{"compound": "hexagonal boron nitride", "system": "interstitial H (H_i), at the measured lattice, charge 0, spin 1/2, about C3v symmetry, nucleus: N with 3 B at 1.45 Å, 3.26 Å from the atom with the most spin, mean of 3 alike", "method": "r2SCAN on HSE06 geometries", "remark": "this charge is never the stable one", "¹⁴N nuclear quadrupole coupling constant [MHz]": 0.03, "site spin magnetisation (Voronoi-cell integration) [electrons]": 0.013}
{"compound": "β-silicon nitride", "system": "C-vacancy pair (C_Si–V_N), charge 0, spin 1/2, on the N site with 3 Si at a mean 1.73 Å, about Cs symmetry, nucleus: N with 1 C at 1.46 Å and 2 Si at 1.76 to 1.78 Å, 1.46 Å from the atom with the most spin, mean of 2 alike", "method": "DD-PBE0 on HSE06 geometries", "remark": "the sign means little, as η is near 1", "¹⁴N nuclear quadrupole coupling constant [MHz]": -3.57}
{"compound": "gallium nitride", "system": "interstitial Co (Co_i), charge +1, spin 1, about C3v symmetry, nucleus: N with 4 Ga at 1.94 to 1.96 Å, 5.55 Å from the atom with the most spin, mean of 3 alike", "method": "r2SCAN on HSE06 geometries", "¹⁴N nuclear quadrupole coupling constant [MHz]": 0.07, "site spin magnetisation (Voronoi-cell integration) [electrons]": 0.004}
{"compound": "aluminum nitride", "system": "C-vacancy pair (C_N–V_N), charge -1, spin 1/2, about Cs symmetry, nucleus: N with 4 Al at 1.86 to 1.91 Å, 1.9 Å from the atom with the most spin, mean of 2 alike", "method": "DD-PBE0 on HSE06 geometries", "remark": "the sign means little, as η is near 1", "¹⁴N nuclear quadrupole coupling constant [MHz]": 0.27}
{"compound": "sinoite (disilicon dinitride oxide)", "system": "Sb substitutional on Si (Sb_Si), charge 0, spin 1/2, about C1 symmetry, nucleus: N with 2 Si at 1.71 to 1.72 Å and 1 Sb at 2.02 Å, 2.02 Å from the atom with the most spin", "method": "r2SCAN on HSE06 geometries", "¹⁴N nuclear quadrupole coupling constant [MHz]": -2.72, "site spin magnetisation (Voronoi-cell integration) [electrons]": 0.016}